Simulation summary

Calculations on MnZn2O3 (P-3m1) with rigid-ion Morse (force field) yield a lowest optical phonon at the zone centre (negative if imaginary) of 127.2 cm⁻¹. Calculations on Hf3GeSn2 (P3m1) with MACE-MPA-0 (machine-learned potential) yield a lowest optical phonon at the zone centre (negative if imaginary) of -28.27 cm⁻¹. With PBEsol, we obtain for ZnMnF6 (P312) a lowest optical phonon at the zone centre (negative if imaginary) of 125.5 cm⁻¹. With MACE-MPA-0 (machine-learned potential), we obtain for Fe2Ir5 (Immm) (remark: not the ground state) a lowest optical phonon at the zone centre (negative if imaginary) of 67.80 cm⁻¹. Calculations on Pu2O2S (P-3m1) (uniaxial strain ∥ [0001]: +1.6%) with MACE-MPA-0 (machine-learned potential) yield a lowest optical phonon at the zone centre (negative if imaginary) of 70.65 cm⁻¹. With LDA, we obtain for ordered InP0.5Sb0.5 (P-4m2) a lowest optical phonon at the zone centre (negative if imaginary) of 32.21 cm⁻¹. With PET-OMat-S (machine-learned potential), we obtain for CdAlZn6Ca8 (Cmmm) a lowest optical phonon at the zone centre (negative if imaginary) of 48.55 cm⁻¹. With SevenNet-0 (machine-learned potential), we obtain for MoCaF6 (R-3m) a lowest optical phonon at the zone centre (negative if imaginary) of -86.78 cm⁻¹. With r²SCAN, we obtain for AuSrGe3 (I4mm) a lowest optical phonon at the zone centre (negative if imaginary) of 72.81 cm⁻¹. Calculations on Ga2La (P6/mmm) with PET-MAD-S 1.6 (machine-learned potential) yield a lowest optical phonon at the zone centre (negative if imaginary) of -68.70 cm⁻¹. Calculations on V2ZrTe4 (Cm) with MACE-MPA-0 (machine-learned potential) yield a lowest optical phonon at the zone centre (negative if imaginary) of 63.08 cm⁻¹. Calculations on B4N2PBi (Cm) with PET-OMat-S (machine-learned potential) yield a lowest optical phonon at the zone centre (negative if imaginary) of 80.87 cm⁻¹.